First-principles data

CaCoSi2 (P21/m) was studied in DFT (r2SCAN), where its B0 equals 111 GPa.
Within r2SCAN+rVV10, Cd4HgTe5 (#160) is found to have a B0 of 43 GPa.
GaGeNSr2 (#11) was studied in DFT (r2SCAN), where its B0 equals 53 GPa.
AlTi4Zn3 (#47) was studied in DFT-PBEsol, where its B0 equals 121 GPa.
Within r2SCAN+rVV10, Sn3W(PO4)6 (R3) is found to have a B0 of 60 GPa.
Ga4O7Sr (#15) was studied in DFT (r2SCAN), where its B0 equals 102 GPa.
Within r2SCAN+U, V9O17 (P-1) is found to have a B0 of 214 GPa.
AgGe2Te3 (#2) was studied in r2SCAN+rVV10, where its B0 equals 28 GPa.
Au4Ba3Ge4 (#71) was studied in DFT (r2SCAN), where its B0 equals 61 GPa.
Within DFT (r2SCAN), O4SbZr (#2) is found to have a B0 of 116 GPa.
Within DFT (r2SCAN), C7Nb10 (#12) is found to have a B0 of 237 GPa.
AsGa2LiSe2 (#119) was studied in DFT (r2SCAN), where its B0 equals 48 GPa.
BaHfO9Si3 (#188) was studied in DFT (r2SCAN), where its B0 equals 112 GPa.
Within DFT (r2SCAN), Cu5Mn (#12) is found to have a B0 of 145 GPa.
LiC6 (P6/mmm) was studied in DFT (r2SCAN), where its B0 equals 161 GPa.
Cu4Ga4La3 (#71) was studied in DFT (r2SCAN), where its B0 equals 79 GPa.
Within DFT (r2SCAN), Mn6Ni16Si7 (#225) is found to have a B0 of 180 GPa.
AsC4GeTi6 (#187) was studied in DFT (r2SCAN), where its B0 equals 193 GPa.
AgAlSTe (#9) was studied in r2SCAN+rVV10, where its B0 equals 59 GPa.
Within DFT (r2SCAN), Hf4NbN5 (I4/m) is found to have a B0 of 287 GPa.
Within DFT (r2SCAN), HfB12 (Fm-3m) is found to have a B0 of 242 GPa.
BiCaRh (#62) was studied in r2SCAN+rVV10, where its B0 equals 83 GPa.
Within r2SCAN+U, Ga2MgMn2O8 (#44) is found to have a B0 of 146 GPa.
AlNbO4 (#13) was studied in DFT (r2SCAN), where its B0 equals 219 GPa.